Calculated properties

Formula; Symmetry; Method; Remark; Energy of mixing from KScSeTe and KScSTe in the R3m structure [meV/atom]
K3Sc3Se2STe3; No. 8; CAM-B3LYP; doubtful: it includes the strain energy of another functional's geometry; 0.642